Simulation summary

Crystal	Symmetry	System	Theory	Softest optical mode frequency at q = 0 (negative if unstable) [cm-1]
V-Pt compound VPt	P4/mmm, no. 123	-	LDA	178.4
In4NP2As	R3m	-	GFN1-xTB (tight binding)	19.79
Ca-Pd-Cu compound Ca2Pd2Cu	Immm, no. 71	-	PET-OMAD-S (machine-learned potential)	81.34
PdTe2	P-3m1	-	HSE06	63.64
Co-Cu-Ga compound CoCuGa2	I-4m2, no. 119	-	PBEsol	117.5
chalcopyrite silver aluminium selenide	-	at 1.5 gigapascals	PBEsol	17.04
Ir-Rh-Al compound Ir2RhAl3	Cmmm, no. 65	+2% (001) biaxial strain	MACE-MPA-0 (machine-learned potential)	93.48
Sc2GaAl	Fm-3m	-	MACE-MPA-0 (machine-learned potential)	148.5
W2Cr3Fe	Amm2	on the lattice of W2Cr3Mo	MACE-MPA-0 (machine-learned potential)	94.57
sodium gallium sulfide NaGaS2	I-42d, no. 122	-	PET-MAD-S 1.6 (machine-learned potential)	88.10
Al4N3P	Pm, no. 6	biaxially strained by +3% in the (001) plane, cell otherwise fixed	r²SCAN	175.8
Ti-Rh compound TiRh2	Cmmm, no. 65	+0.5% (001) biaxial strain	HSE06	95.67
CN	Pnnm	-1% uniaxial strain along [010]	PBEsol	285.3
HgZn2CdTe4	Pm	-	PET-MAD-S 1.6 (machine-learned potential)	25.73
Sr-Ag compound Sr2Ag	Pnnm, no. 58	at 4 gigapascals	r²SCAN	28.22
strontium silver magnesium phosphide Sr3Ag2Mg2P4	P-3m1, no. 164	-1% (10-10) biaxial strain	PBEsol	58.10